When Sr2GaTaO6 (space group I4/m) is calculated with RPBE, the calculated E_gap is 4.3 eV.
We ran PBE+U on BaCaTi2O6 (space group P4/mmm, No. 123) (cell parameters taken from BaSrTi2O6) and found that its calculated E_gap is 2.3 eV.
When KYCrO3 (space group Imm2, No. 44) is calculated with BLYP (remark: not the ground state), the calculated E_gap is 0.0 eV.
We ran r2SCAN meta-GGA on PdCu5Sn2 (space group Pm, No. 6) (uniaxially strained by +1% along [100], zero transverse strain) and found that its calculated E_gap is 0.0 eV.